Compound & Space group & System & Theory & Remark & Result \\
\hline
ligand exchange reaction [Al(H2O)6]³⁺ + C6H12NO4⁻ → [Al(C6H13NO4)(OH)(H2O)4]²⁺ + H2O in water & - & ligand, in any protonation state: bicinate & ωB97M-V/SMD//B3LYP-D4 with 12 explicit outer waters & this method missed its lab check; the method's mean absolute error on like measurements is 1.8 log units & log10 of the complex formation constant at 25 °C 10.3; standard Gibbs free energy of reaction at 25 °C -59.0 kJ/mol \\
SiH4 on the (110) surface of molybdenum precovered with 10.7 oxygen atoms per nm² & - & periodic surface cell of 1.12 square nanometres & rev-vdW-DF2 & an adsorbed state may be short-lived; it may split as it lands; the layer has a lower arrangement that the search missed & shortest Si–Mo bond length between adsorbate and surface 2.99 Å; shortest H–Mo bond length between adsorbate and surface 1.89 Å; longest Si-H bond length in the adsorbate 1.59 Å \\
amorphous Al2O3 with 7.2 OH per nm² & - & reaction O-H* + MoOCl4 → O-MoOCl3* + HCl at a full inhibitor layer of butylphosphonic acid (bound by BuPO3H2 + OH* → PC4H10O3* + H2O; 5.4 per nm²), 1.11 nm² cell & HSE06-D3(BJ)//r2SCAN+rVV10 & not checked against measurements; from a constrained structure, not a true saddle; one patch of a glass that a learned potential made; the reference layer relaxed to a lower form; the slab has a lower form & TS energy relative to separated reactants 8.68 eV; activation energy from the adsorbed state 9.26 eV; increase in TS energy caused by the inhibitor, relative to the uninhibited surface, each at its best site 10.06 eV \\
gas-phase dissociation PHMe → PH + CH3 & - & - & PBE0-D3(BJ)//ωB97X-D3(BJ) & not checked against measurements & ΔE_diss(0 K) 2.87 eV \\
O vacancy with added H and F near the interface of amorphous Al2O3 on bixbyite In2O3(001) & - & located in bixbyite-type In2O3 at a distance of 0.0 Å from interface 1 & r²SCAN & one site in one model; this method missed its lab check & r(O-H) at charge +2 0.968 Å; O-H stretch harmonic vibrational frequency in the +2 charge state 3676 cm^-1; anharmonic O-H stretch wavenumber, charge state +2 3482 cm^-1; harmonic ω(O-D) at charge state +2 2676 cm^-1; anharmonic O-D stretching frequency, charge state +2 2573 cm^-1 \\
gaseous Mo(CO)2(PMe3) & - & name: dicarbonyl(trimethylphosphine)molybdenum & ωB97M-V//ωB97X-D3(BJ) & - & energy of the relaxed cation relative to the cation at the neutral geometry -0.39 eV; ΔE for anion relaxation from the neutral equilibrium structure -0.03 eV \\
diamond cubic Si & Fd-3m & N on Si's site next to interstitial O, charge 0, spin 1/2, about C1 symmetry, nucleus: Si with 4 Si at 2.35 to 2.36 Å, 3.74 Å from the atom with the most spin & HSE & the isotropic part lacks core polarization & smallest-magnitude principal value of the ²⁹Si hyperfine tensor -29.3 MHz; middle principal silicon-29 HFC value by magnitude -30.8 MHz; ²⁹Si A-tensor eigenvalue of greatest magnitude -42.3 MHz \\
HCl/a-InGaZnO4 with 6.9 surface OH groups per nm² & - & non-dissociative adsorption, θ = 0.86 nm⁻² & rev-vdW-DF2//r2SCAN+rVV10 & not checked against measurements; one small patch, and a learned potential made the glass; the surface is metastable, as it has a lower form; at best metastable, as a reacted form is lower in r2SCAN+rVV10 & E_ad (negative values indicate attraction to the surface) -0.23 eV \\